{"formula": "tetragonal InBO₂", "sg": "#76", "xc": "DFT (r2SCAN)", "shear modulus G [GPa]": 14, "modulus of elasticity in tension [GPa]": 36}